{"compound": "CuAg3Si2Se6", "space_group": "P1", "method": "DFT (PBEsol)", "longest distance from Si to its first shell of neighbours [Å]": 2.466}
{"compound": "TiIrSi", "space_group": "Pnma", "system": "at 10 GPa", "method": "DFT (r2SCAN)", "longest distance from Si to its first shell of neighbours [Å]": 2.681, "change in volume [%]": -3.991}